First-principles data

Crystal, Symmetry, System, Functional, CQ(⁶⁹Ga) [MHz], ∫(ρ↑ − ρ↓) dV over the atom's Voronoi cell [electrons]
wurtzite GaN, P63mc, "Mn on Ga's site next to interstitial Be, charge +1, spin 5/2, about Cs symmetry, nucleus: Ga with 4 N at 1.91 to 2.00 Å and 1 Be at 2.61 Å, 3.49 Å from the atom with the most spin, mean of 2 alike", r2SCAN on HSE06 geometries, 20.9, 0.007